Within r²SCAN + spin-orbit coupling, Ba2YInO5 (Cmc21) is found to have a spin-splitting energy ΔE (VB) of 0.00 meV and a conduction-electron spin splitting of 0.00 meV.
Within r²SCAN + spin-orbit coupling, LiBa2AlO4 (P21/m) is found to have a spin-splitting energy ΔE (VB) of 0.00 meV, a VB spin-splitting coefficient α of 0.00 eV Å, a conduction-electron spin splitting of 0.00 meV and a conduction-band spin-splitting coefficient α of 0.00 eV Å.
C6H8Li2O4 (P-1) was studied in r²SCAN + spin-orbit coupling, where its spin-splitting energy ΔE (VB) equals 0.00 meV, its VB spin-splitting coefficient α equals 0.00 eV Å, its conduction-electron spin splitting equals 0.00 meV and its conduction-band spin-splitting coefficient α equals 0.00 eV Å.
Within r²SCAN + spin-orbit coupling, C32H34B2N4O4 (P-1) is found to have a spin-splitting energy ΔE (VB) of 0.00 meV, a VB spin-splitting coefficient α of 0.00 eV Å, a conduction-electron spin splitting of 0.00 meV and a conduction-band spin-splitting coefficient α of 0.00 eV Å.
LiSiS2 (P2/m) was studied in r²SCAN + spin-orbit coupling, where its spin-splitting energy ΔE (VB) equals 0.00 meV, its VB spin-splitting coefficient α equals 0.00 eV Å, its conduction-electron spin splitting equals 0.00 meV and its conduction-band spin-splitting coefficient α equals 0.00 eV Å.
C22H19NOSe (P1) was studied in r²SCAN + spin-orbit coupling, where its spin-splitting energy ΔE (VB) equals 16 meV, its VB spin-splitting coefficient α equals 0.07 eV Å and its conduction-electron spin splitting equals 0.00 meV.
Y3AgSiS7 (P63) was studied in r²SCAN + spin-orbit coupling, where its spin-splitting energy ΔE (VB) equals 1 meV and its conduction-electron spin splitting equals 0.00 meV.
TlPbSbBr6 (P-31c) was studied in r²SCAN + spin-orbit coupling, where its spin-splitting energy ΔE (VB) equals 0.00 meV, its VB spin-splitting coefficient α equals 0.00 eV Å, its conduction-electron spin splitting equals 0.00 meV and its conduction-band spin-splitting coefficient α equals 0.00 eV Å.
Within r²SCAN + spin-orbit coupling, Ag2Rh2TiS6 (C2/m) is found to have a spin-splitting energy ΔE (VB) of 0.00 meV, a VB spin-splitting coefficient α of 0.00 eV Å, a conduction-electron spin splitting of 0.00 meV and a conduction-band spin-splitting coefficient α of 0.00 eV Å.
Within r²SCAN + spin-orbit coupling, C10H6CdN12 (I41/amd) is found to have a spin-splitting energy ΔE (VB) of 0.00 meV, a VB spin-splitting coefficient α of 0.00 eV Å, a conduction-electron spin splitting of 0.00 meV and a conduction-band spin-splitting coefficient α of 0.00 eV Å.
Li2Tl3InBr6 (C2/m) was studied in r²SCAN + spin-orbit coupling, where its spin-splitting energy ΔE (VB) equals 0.00 meV, its VB spin-splitting coefficient α equals 0.00 eV Å, its conduction-electron spin splitting equals 0.00 meV and its conduction-band spin-splitting coefficient α equals 0.00 eV Å.
Within r²SCAN + spin-orbit coupling, LiZrSbS4 (Imma) is found to have a spin-splitting energy ΔE (VB) of 0.00 meV, a VB spin-splitting coefficient α of 0.00 eV Å, a conduction-electron spin splitting of 0.00 meV and a conduction-band spin-splitting coefficient α of 0.00 eV Å.